Simulation summary

Calculations on orthorhombic GdThTe₆ (Amm2) with r²SCAN yield a states at Fermi level of 0.22 per eV per atom.